r²SCAN gives La$_{4}$Ti$_{3}$O$_{12}$ in R$\bar{3}$ (strained +1.8% in shear between [11$\bar{2}$0] and [1$\bar{1}$00]) a ΔE vs. the undeformed cell of 1.175 meV per atom and a shearing stress (τ) of 1.698 GPa.

PET-OMat-S (machine-learned potential) gives Ba$_{4}$NiAgO$_{8}$ in Cmmm (ε = +2% along [100], all other strain components zero) a ΔE vs. the undeformed cell of 2.656 meV per atom and a uniaxial stress (+ tensile, − compressive) of 2.580 GPa.

PET-MAD-S 1.6 (machine-learned potential) gives In$_{6}$WO$_{12}$ in R$\bar{3}$ (-1.5% (11$\bar{2}$0) biaxial strain) a ΔE vs. the undeformed cell of 4.594 meV per atom and an average in-plane stress (tensile positive) of -3.912 GPa.

GFN1-xTB (tight binding) gives Rh$_{7}$Ag in Fm$\bar{3}$m ((001) plane strained biaxially by +2.4%, remaining dimensions unchanged) a ΔE vs. the undeformed cell of 20.70 meV per atom and an average in-plane stress (tensile positive) of 8.121 GPa.

PET-OMAD-S (machine-learned potential) gives eta-AuSn4 in Ccce (+2.25% shear strain between [100] and [010]) a ΔE vs. the undeformed cell of 0.296 meV per atom and a shearing stress (τ) of 0.166 GPa.

PET-OMAD-S (machine-learned potential) gives W$_{5}$Mo$_{4}$ in I4/mmm (uniaxial strain ε = +3% along [110]) a ΔE vs. the undeformed cell of 11.77 meV per atom and a uniaxial stress (+ tensile, − compressive) of 8.131 GPa.

MACE-MPA-0 (machine-learned potential) predicts that Hf$_{3}$Zr$_{2}$N$_{4}$ in C2/m (+2.4% (001) biaxial strain) has a ΔE vs. the undeformed cell of 18.40 meV per atom and an average in-plane stress (tensile positive) of 8.965 GPa.

MACE-MPA-0 (machine-learned potential) predicts that CrRh$_{4}$ in I4/m ((001) plane strained biaxially by -3%, remaining dimensions unchanged) has a ΔE vs. the undeformed cell of 50.53 meV per atom and an average in-plane stress (tensile positive) of -21.32 GPa.